| formula | case | functional | remark | result |
|---|---|---|---|---|
| reconstructed a-InGaZnO4 surface with OH, further modified with 0.9 HCl per nm² | recoil ejection of InCl from the surface, kick along the outward normal to the group InCl as a whole, which has 5 In-O bonds to the surface and whose In lies 1.94 Å below the highest atom, 1.16 nm² cell at 0 K | r²SCAN molecular dynamics | not checked against measurements; may be off, as the trajectory didn't conserve energy well; a learned potential made the glass | outward translational energy of desorbed InCl(OH)2 (estimated, 10.08 eV recoil) 0.59 eV |
| dissociation of adsorbed Si3H8 into adsorbed SiH3SiHSiH3 and adsorbed H on the Si-terminated (011) surface of MnP-type RhSi (b < a < c setting) precovered with 8.8 Cl per nm² | 1.58 nm² cell | RPBE//rev-vdW-DF2 | the barrier may be far too high, as the path may not begin at the reactant's lowest pose; the layer rearranges into a higher form than its reference, and a lower one may exist; the barrier may be too low, as DFT didn't follow the whole path | ETS relative to the gas-phase reactant 2.09 eV |